Computed values

1. KNa2P, film with its surfaces parallel to the (110) planes, about 8 Å thick (on the ordered crystal's own axes), with Ag for the outermost Na: HSE12 calculated band gap 0.00 eV